First-principles data

| Crystal | Symmetry | Case | Theory | Remark | Result |
|---|---|---|---|---|---|
| ordered Ga₀.₂₅Al₀.₇₅P | P-43m | magnesium substituting for gallium | r2SCAN with HSE06 band edges | - | ε(0/1-) − Ev 0.12 eV; Ec − ε(0/1-) 2.19 eV |
| CdZn₂Te₃ | Cc | tellurium vacancy, site at 0.13 0.26 0.87, multiplicity 4, Wyckoff letter a | r2SCAN+rVV10 with HSE06 band edges | further charges may be stable | ε(2+/0) − Ev 0.76 eV; Ec − ε(2+/0) 1.25 eV; ε(0/2-) − Ev 1.49 eV; Ec − ε(0/2-) 0.52 eV |